{"compound": "MoCl5 adsorbed on bare rutile TiO2(110)", "system": "coverage 0.87 per nm², reacted: split into MoCl3 (on O and Ti) and 2 × Cl (on Ti), 2 Mo-Cl bonds opened", "method": "ωB97M-V//r2SCAN+rVV10", "remark": "not checked against measurements; depends on the slab's thickness; other products may be lower", "reactive adsorption energy from the gas (negative if exothermic) [eV]": -3.30}